First-principles data

| crystal | space group | method | E_f [eV atom⁻¹] | experimental value |
|---|---|---|---|---|
| HfTaCN | P3m1 | r²SCAN | -1.21 | - |
| RuCuAl | F-43m | PBEsol | 0.25 | - |
| CoCuAl3 | P3m1 | SevenNet-0 (machine-learned potential) | -0.42 | - |
| BN | Fmm2 | rev-vdW-DF2 | -1.35 | BN (hexagonal, P63/mmc): formation enthalpy = -60.2 kcal/mol (298 K, fluorine combustion calorimetry) |